With HSE06 on r2SCAN geometries, we obtain for a Zn atom (bonded to 4 O; 3.60 Å from the defect) at an O vacancy (charge 0; the missing O was bonded to 3 In; nearest metals In at 1.7 Å, In at 1.8 Å, In at 2.2 Å, In at 3.2 Å and Ga at 3.6 Å) in amorphous In-Ga-Zn oxide (In:Ga:Zn = 3:1:1) (remark: such values missed their lab check; a learned potential made the glass) a ⁶⁷Zn quadrupole coupling C_Q (eQV_zz/h) of 22.8 MHz.
Calculations on gadolinium-doped tetragonal HfO₂ (space group P42/nmc) with Gd on 12.5% of its cation sites and compensating vacancies on 3.12% of its O sites (zero stress, one Hf₂₈Gd₄O₆₂ special quasirandom structure (SQS)) with HSE06 on r2SCAN+rVV10 geometries (remark: the same calculation in r2SCAN+rVV10 missed its lab check; the tetragonal cell is distorted, and is tetragonal only on average) yield a relative energy with respect to the ferroelectric Pca2_1 phase of -13.0 meV per formula unit.